{"formula": "MgNiRuP2", "sg": "I-4m2", "xc": "r2SCAN", "average net Bader charge per Mg atom [e]": 1.66, "average net Bader charge per Ni atom [e]": -0.01, "average net Bader charge per Ru atom [e]": -0.43, "average net Bader charge per P atom [e]": -0.61}
{"formula": "MgNi3Si2", "sg": "P6/mmm", "xc": "r2SCAN", "product of resistivity and electron mean free path along the least favourable axis [×10⁻¹⁶ Ω m²]": 17.6, "spin polarization of the current [%]": 0.0}
{"formula": "Li4MgMnO6", "sg": "C2", "xc": "r²SCAN+U", "first-neighbor distance r(Mn–O) [angstrom]": 1.88, "first-neighbor distance r(Li–O) [angstrom]": 2.00, "first-neighbor distance r(Mg–O) [angstrom]": 2.03}
{"formula": "Bi2SiO5", "sg": "Pnma", "xc": "r²SCAN shifted to the HSE06 gap + spin-orbit coupling", "static refractive index n(0)": 2.17, "clamped-ion dielectric permittivity ε(∞)": 4.69, "n(589 nm)": 2.24, "zero-frequency electronic birefringence Δn(0)": 0.117, "refractive-index anisotropy at 589 nm": 0.139, "V_d": 20}